At the r2SCAN+rVV10 level, CaV2O5 [Cmcm, no. 63] shows a volume of 14.2 Å³/atom.
According to r2SCAN, NaCu4As2 [P-3m1, no. 164] has a density of 5.99 g/cm³, a cohesive energy of 3.36 eV/atom and a states at Fermi level of 0.282 per eV per atom.
At the r2SCAN+rVV10 level, Hg3Te2At2 [R-3m, no. 166] shows a calculated band gap of 1.51 eV.
At the PBEsol+DMFT at 300 K with a fixed double counting level, NiZr4S8 [P3m1, no. 156] (double counting: fixed, kelvin: 300) shows a magnetic ions' share of the states at the poorer edge of the gap by DMFT, taken as 0 if there is no gap or a wide band sets it of 0.0 %.